[rVV10] Ti2VSe6 in #12: net moment = 0.13 μB/atom